First-principles data

Formula  Space group  Theory  Result
orthorhombic ordered Cs0.5Na0.5C  Pbcm  r²SCAN  V/N 23.4 Å3/atom
orthorhombic Ir2CuAl8  Immm  r²SCAN  electronic density of states N(E_F) with SO coupling 0.18 per eV per atom; cohesive energy per atom with spin-orbit coupling (SOC) 4.63 eV/atom
Ti4Nb3Rh  Pmmm  r²SCAN  distance between the nearest titanium and rhodium atoms 2.67 angstrom; distance between the nearest titanium and niobium atoms 2.77 angstrom
orthorhombic Sr3LaMn2O8  Amm2  r2SCAN+U  d ln μ/d ln V of the magnetic moment μ 0.37; B 141 GPa
tetragonal TiTaBi  P4/nmm  r2SCAN+rVV10  g(E_F) 0.81 per eV per atom
monoclinic K4RhO4  C2/m  r²SCAN  maximum local spin magnetic moment μ_spin within a sphere 1.34 Bohr magnetons
Rb2CrSnBr6  I4/mmm  HSE06  calculated bandgap energy 0.61 eV
Ni7Cu4Zn  P-1  r²SCAN  shear modulus of elasticity 75.7 GPa; E-modulus 200 GPa; Poisson coefficient 0.32; ρ 9.24 g/cm3; B 189 GPa; A^U 1.5